{"formula": "metathesis reaction IrCl(CO)3 + SiH2I2 → IrI(CO)3 + SiH2ClI in the gas phase", "xc": "transition-state theory with Eckart tunneling on r2SCAN-D4//ωB97X-D3(BJ)", "remark": "not checked against measurements", "log10 k_HPL at 100 °C (k in cm³/molecule/s)": -22.3, "log10 k_HPL at 200 °C (k in cm³/molecule/s)": -20.9, "log10 k_HPL at 300 °C (k in cm³/molecule/s)": -20.0, "log10 k_HPL at 400 °C (k in cm³/molecule/s)": -19.3}
{"formula": "protonolysis reaction WCl4I(g) + HI(g) → WCl3I2(g) + HCl(g)", "xc": "transition-state theory with Eckart tunneling on r2SCAN-D4//ωB97X-D3(BJ)", "remark": "the same calculation in ωB97M-V missed its lab check on rates; strong spin-orbit coupling is left out", "log10 k_HPL at 100 °C (k in cm³/molecule/s)": -15.1, "log10 k_HPL at 200 °C (k in cm³/molecule/s)": -14.8, "log10 k_HPL at 300 °C (k in cm³/molecule/s)": -14.6, "log10 k_HPL at 400 °C (k in cm³/molecule/s)": -14.4}
{"formula": "homogeneous gas reaction in which RhCl(CO) oxidatively adds HF to afford RhHClF(CO)", "xc": "transition-state theory with Eckart tunneling on PBE0-D3(BJ)//ωB97X-D3(BJ)", "remark": "the same calculation in ωB97M-V missed its lab check on rates; needs a change of spin, so may be far slower; another path, which needs no crossing of spins, may set the rate; may be far slower at low pressure", "log10 of the singlet-channel high-pressure limiting rate coefficient in cm³ molecule⁻¹ s⁻¹ at 100 °C": -19.6, "log10 of the singlet-channel high-pressure limiting rate coefficient in cm³ molecule⁻¹ s⁻¹ at 200 °C": -18.1, "log10 of the singlet-channel high-pressure limiting rate coefficient in cm³ molecule⁻¹ s⁻¹ at 300 °C": -17.0, "log10 of the singlet-channel high-pressure limiting rate coefficient in cm³ molecule⁻¹ s⁻¹ at 400 °C": -16.3}
{"formula": "metathesis reaction WBr5 + SiH(CH3)3 → WHBr4 + SiBr(CH3)3 in the gas phase", "xc": "transition-state theory with Eckart tunneling on PW6B95-D3(BJ)//ωB97X-D3(BJ)", "remark": "not checked against measurements; strong spin-orbit coupling is left out", "log10 k_HPL at 100 °C (k in cm³/molecule/s)": -17.8, "log10 k_HPL at 200 °C (k in cm³/molecule/s)": -17.3, "log10 k_HPL at 300 °C (k in cm³/molecule/s)": -17.0, "log10 k_HPL at 400 °C (k in cm³/molecule/s)": -16.8}
{"formula": "protonolysis reaction TaF5(g) + HBr(g) → TaBrF4(g) + HF(g)", "xc": "transition-state theory with Eckart tunneling on CCSD(T)//ωB97X-D3(BJ)", "remark": "the same calculation in ωB97M-V missed its lab check on rates; its basis overbinds saddles with such heavy atoms, so the barrier is probably too low", "log10 k_HPL at 100 °C (k in cm³/molecule/s)": -16.5, "log10 k_HPL at 200 °C (k in cm³/molecule/s)": -15.8, "log10 k_HPL at 300 °C (k in cm³/molecule/s)": -15.3, "log10 k_HPL at 400 °C (k in cm³/molecule/s)": -14.9}
{"formula": "homogeneous gas reaction in which Ru(CO)4 oxidatively adds H2S to afford RuH(SH)(CO)4", "xc": "transition-state theory with Eckart tunneling on ωB97M-V//ωB97X-D3(BJ)", "remark": "this method missed its lab check on rates; overstated, as the saddle lies below the reactants; may be far slower at low pressure", "log10 k_HPL at 100 °C (k in cm³/molecule/s)": -9.8, "log10 k_HPL at 200 °C (k in cm³/molecule/s)": -10.5, "log10 k_HPL at 300 °C (k in cm³/molecule/s)": -10.9, "log10 k_HPL at 400 °C (k in cm³/molecule/s)": -11.2}
{"formula": "gas-phase abstraction reaction Al(CH3CH(CH3)O)(CH3)2 + O → Al(CH3CH(CH2)O)(CH3)2 + OH", "xc": "transition-state theory with Eckart tunneling on ωB97M-V//ωB97X-D3(BJ)", "remark": "in ωB97M-V at 300 °C it's limited by collisions, so only an upper bound; overstated, as the saddle lies below the reactants; the pair may be trapped as a complex", "log10 k_HPL at 100 °C (k in cm³/molecule/s)": -9.2, "log10 k_HPL at 200 °C (k in cm³/molecule/s)": -9.2, "log10 k_HPL at 300 °C (k in cm³/molecule/s)": -9.2, "log10 k_HPL at 400 °C (k in cm³/molecule/s)": -9.1}
{"formula": "protonolysis reaction TiBr3F(g) + HF(g) → TiBr2F2(g) + HBr(g)", "xc": "transition-state theory with Eckart tunneling on PBE0-D3(BJ)//ωB97X-D3(BJ)", "remark": "the same calculation in ωB97M-V missed its lab check on rates", "log10 k_HPL at 100 °C (k in cm³/molecule/s)": -17.3, "log10 k_HPL at 200 °C (k in cm³/molecule/s)": -16.4, "log10 k_HPL at 300 °C (k in cm³/molecule/s)": -15.8, "log10 k_HPL at 400 °C (k in cm³/molecule/s)": -15.3}
{"formula": "gas-phase ligand-exchange reaction PtF6 + SiH3N(CH3)2 → Pt(N(CH3)2)F5 + SiH3F", "xc": "transition-state theory with Eckart tunneling on PBE0-D3(BJ)//ωB97X-D3(BJ)", "remark": "not checked against measurements; in ωB97M-V at 300 °C it's limited by collisions, so only an upper bound; one step's saddle wasn't found in DFT; needs a change of spin, so may be far slower; overstated, as the saddle lies below the reactants; a path in another spin may be far faster; strong spin-orbit coupling is left out", "common logarithm of the limiting high-pressure second-order rate constant in cm³/(molecule·s) at 100 °C via the triplet pathway": -9.5, "common logarithm of the limiting high-pressure second-order rate constant in cm³/(molecule·s) at 200 °C via the triplet pathway": -9.5, "common logarithm of the limiting high-pressure second-order rate constant in cm³/(molecule·s) at 300 °C via the triplet pathway": -9.5, "common logarithm of the limiting high-pressure second-order rate constant in cm³/(molecule·s) at 400 °C via the triplet pathway": -9.4}
{"formula": "the gas-phase protolysis BI(CH3)2 + HI → BI2CH3 + CH4", "xc": "transition-state theory with Eckart tunneling on PW6B95-D3(BJ)//ωB97X-D3(BJ)", "remark": "the same calculation in ωB97M-V missed its lab check on rates", "log10 k_HPL at 100 °C (k in cm³/molecule/s)": -26.7, "log10 k_HPL at 200 °C (k in cm³/molecule/s)": -24.0, "log10 k_HPL at 300 °C (k in cm³/molecule/s)": -22.2, "log10 k_HPL at 400 °C (k in cm³/molecule/s)": -20.9}
{"formula": "homogeneous gas reaction in which NiCl2 oxidatively adds SiHCl3 to afford NiH(SiCl3)Cl2", "xc": "transition-state theory with Eckart tunneling on ωB97M-V//ωB97X-D3(BJ)", "remark": "this method missed its lab check on rates; in ωB97M-V at 300 °C it's limited by the product's own Gibbs energy, so only an upper bound; a species has a lower, rearranged form; a species has a lower isomer; part of the path wasn't followed, so the barrier may be higher; needs a change of spin, so may be far slower; a far lower saddle may exist; may be far slower at low pressure; a species is a high-lying quintet, not what would really form", "common logarithm of the limiting high-pressure second-order rate constant in cm³/(molecule·s) at 100 °C via the triplet pathway": -61.1, "common logarithm of the limiting high-pressure second-order rate constant in cm³/(molecule·s) at 200 °C via the triplet pathway": -50.7, "common logarithm of the limiting high-pressure second-order rate constant in cm³/(molecule·s) at 300 °C via the triplet pathway": -43.8, "common logarithm of the limiting high-pressure second-order rate constant in cm³/(molecule·s) at 400 °C via the triplet pathway": -39.0}
{"formula": "gas-phase reaction Hf(CH3)2Cp2 + SiH(NH2)3 → HfH(CH3)2Cp + Si(NH2)3(cyclo[CHCHCHCHCH])", "case": "second reactant: a molecular model of a hydride on nitride; surface modeled: silicon nitride", "xc": "transition-state theory with Eckart tunneling on PW6B95-D3(BJ)//ωB97X-D3(BJ)", "remark": "not checked against measurements; another of the model's groups binds in the highest saddle, which may lie too low", "log10 k_HPL at 100 °C (k in cm³/molecule/s)": -35.8, "log10 k_HPL at 200 °C (k in cm³/molecule/s)": -31.8, "log10 k_HPL at 300 °C (k in cm³/molecule/s)": -29.2, "log10 k_HPL at 400 °C (k in cm³/molecule/s)": -27.3}
{"formula": "protonolysis reaction NbCl3I2(g) + HI(g) → NbCl2I3(g) + HCl(g)", "xc": "transition-state theory with Eckart tunneling on r2SCAN-D4//ωB97X-D3(BJ)", "remark": "the same calculation in ωB97M-V missed its lab check on rates", "log10 k_HPL at 100 °C (k in cm³/molecule/s)": -16.8, "log10 k_HPL at 200 °C (k in cm³/molecule/s)": -16.2, "log10 k_HPL at 300 °C (k in cm³/molecule/s)": -15.7, "log10 k_HPL at 400 °C (k in cm³/molecule/s)": -15.4}
{"formula": "metathesis reaction AlH2Cl + SiH4 → AlH3 + SiH3Cl in the gas phase", "xc": "transition-state theory with Eckart tunneling on ωB97M-V//ωB97X-D3(BJ)", "remark": "not checked against measurements", "log10 k_HPL at 100 °C (k in cm³/molecule/s)": -24.1, "log10 k_HPL at 200 °C (k in cm³/molecule/s)": -21.6, "log10 k_HPL at 300 °C (k in cm³/molecule/s)": -20.0, "log10 k_HPL at 400 °C (k in cm³/molecule/s)": -18.8}
{"formula": "gas-phase metathesis (MeCp)PtMe₃ + TiCl4 → (MeCp)PtMe₂Cl + Ti(CH3)Cl3", "xc": "transition-state theory with Eckart tunneling on r2SCAN-D4//ωB97X-D3(BJ)", "remark": "not checked against measurements", "log10 k_HPL at 100 °C (k in cm³/molecule/s)": -39.7, "log10 k_HPL at 200 °C (k in cm³/molecule/s)": -34.7, "log10 k_HPL at 300 °C (k in cm³/molecule/s)": -31.3, "log10 k_HPL at 400 °C (k in cm³/molecule/s)": -29.0}
{"formula": "the gas-phase reaction Hf(CH3O)(MeCp)2(CH3) + Si(O)(OSiH3)2 → Hf(OSi(OSiH3)2(cyclo[C(CH3)CHCHCHCH]))(CH3O)(MeCp)(CH3)", "case": "second reactant: a molecular model of a silanone, which is an Si=O; surface modeled: silica", "xc": "transition-state theory with Eckart tunneling on r2SCAN-D4//ωB97X-D3(BJ)", "remark": "not checked against measurements", "log10 k_HPL at 100 °C (k in cm³/molecule/s)": -17.6, "log10 k_HPL at 200 °C (k in cm³/molecule/s)": -17.3, "log10 k_HPL at 300 °C (k in cm³/molecule/s)": -17.0, "log10 k_HPL at 400 °C (k in cm³/molecule/s)": -16.8}
{"formula": "gas-phase abstraction Ti(N(CH3)2)2Cl2 + NH2 → Ti(CH3NCH2)(N(CH3)2)Cl2 + NH3", "xc": "transition-state theory with Eckart tunneling on r2SCAN-D4//ωB97X-D3(BJ)", "remark": "not checked against measurements", "log10 k_HPL at 100 °C (k in cm³/molecule/s)": -12.9, "log10 k_HPL at 200 °C (k in cm³/molecule/s)": -13.2, "log10 k_HPL at 300 °C (k in cm³/molecule/s)": -13.3, "log10 k_HPL at 400 °C (k in cm³/molecule/s)": -13.4}
{"formula": "gas-phase reaction Ru(C2H5)Cp(CO)2 + Si(CH3)(OSiH3)3 → Ru(CH3)Cp(CO)2 + Si(OSiH3)3(CH2CH3)", "case": "second reactant: a molecular model of a methyl; surface modeled: a low-k organosilicate", "xc": "transition-state theory with Eckart tunneling on r2SCAN-D4//ωB97X-D3(BJ)", "remark": "not checked against measurements; part of the path wasn't followed, so the barrier may be higher; another path may be far faster", "log10 k_HPL at 100 °C (k in cm³/molecule/s)": -56.0, "log10 k_HPL at 200 °C (k in cm³/molecule/s)": -47.9, "log10 k_HPL at 300 °C (k in cm³/molecule/s)": -42.5, "log10 k_HPL at 400 °C (k in cm³/molecule/s)": -38.7}
{"formula": "protonolysis reaction SiHClI2(g) + HCl(g) → SiCl2I2(g) + H2(g)", "xc": "transition-state theory with Eckart tunneling on CCSD(T)//ωB97X-D3(BJ)", "remark": "the same calculation in ωB97M-V missed its lab check on rates; its basis overbinds saddles with such heavy atoms, so the barrier is probably too low", "log10 k_HPL at 100 °C (k in cm³/molecule/s)": -39.0, "log10 k_HPL at 200 °C (k in cm³/molecule/s)": -33.7, "log10 k_HPL at 300 °C (k in cm³/molecule/s)": -30.1, "log10 k_HPL at 400 °C (k in cm³/molecule/s)": -27.6}
{"formula": "the gas-phase addition MoO2(acac)2 + HI → MoO(acac)2(OH)I", "case": "acac: acetylacetonate", "xc": "transition-state theory with Eckart tunneling on r2SCAN-D4//ωB97X-D3(BJ)", "remark": "not checked against measurements; may be far slower at low pressure", "log10 k_HPL at 100 °C (k in cm³/molecule/s)": -19.4, "log10 k_HPL at 200 °C (k in cm³/molecule/s)": -18.3, "log10 k_HPL at 300 °C (k in cm³/molecule/s)": -17.6, "log10 k_HPL at 400 °C (k in cm³/molecule/s)": -17.1}
{"formula": "the gas-phase ligand exchange Cu(iPr-amd) + SiH2Cl2 → CuH + SiHCl2N(C(CH3)(NCH(CH3)2))(CH(CH3)2)", "case": "iPr-amd: N,N'-diisopropylacetamidinate", "xc": "transition-state theory with Eckart tunneling on ωB97M-V//ωB97X-D3(BJ)", "remark": "not checked against measurements; overstated, as the saddle lies below the reactants", "log10 k_HPL at 100 °C (k in cm³/molecule/s)": -15.9, "log10 k_HPL at 200 °C (k in cm³/molecule/s)": -15.9, "log10 k_HPL at 300 °C (k in cm³/molecule/s)": -15.9, "log10 k_HPL at 400 °C (k in cm³/molecule/s)": -15.9}
{"formula": "homogeneous gas reaction in which PtCl2(CO)2 oxidatively adds SiHCl3 to afford PtH(SiCl3)Cl2(CO)2", "xc": "transition-state theory with Eckart tunneling on ωB97M-V//ωB97X-D3(BJ)", "remark": "this method missed its lab check on rates; may be far slower at low pressure", "log10 k_HPL at 100 °C (k in cm³/molecule/s)": -28.9, "log10 k_HPL at 200 °C (k in cm³/molecule/s)": -26.0, "log10 k_HPL at 300 °C (k in cm³/molecule/s)": -24.0, "log10 k_HPL at 400 °C (k in cm³/molecule/s)": -22.6}
{"formula": "the gas-phase ligand exchange Mo(CH2CHCH2)4 + AlH3 → MoH(CH2CHCH2)3 + AlH2(CH2CHCH2)", "xc": "transition-state theory with Eckart tunneling on PBE0-D3(BJ)//ωB97X-D3(BJ)", "remark": "not checked against measurements; a lower saddle may exist; one step's saddle wasn't found in DFT; the pair may be trapped as a complex", "log10 k_HPL at 100 °C (k in cm³/molecule/s)": -14.8, "log10 k_HPL at 200 °C (k in cm³/molecule/s)": -14.4, "log10 k_HPL at 300 °C (k in cm³/molecule/s)": -14.1, "log10 k_HPL at 400 °C (k in cm³/molecule/s)": -13.8}
{"formula": "the gas-phase oxygen transfer Pt(PF3)3 + N2O → PtO(PF3)3 + N2", "xc": "transition-state theory with Eckart tunneling on PW6B95-D3(BJ)//ωB97X-D3(BJ)", "remark": "the same calculation in ωB97M-V missed its lab check on rates; needs a change of spin, so may be far slower; a path in another spin may be far faster; strong spin-orbit coupling is left out; a far lower saddle may exist", "common logarithm of the limiting high-pressure second-order rate constant in cm³/(molecule·s) at 100 °C via the triplet pathway": -50.5, "common logarithm of the limiting high-pressure second-order rate constant in cm³/(molecule·s) at 200 °C via the triplet pathway": -42.5, "common logarithm of the limiting high-pressure second-order rate constant in cm³/(molecule·s) at 300 °C via the triplet pathway": -37.3, "common logarithm of the limiting high-pressure second-order rate constant in cm³/(molecule·s) at 400 °C via the triplet pathway": -33.6}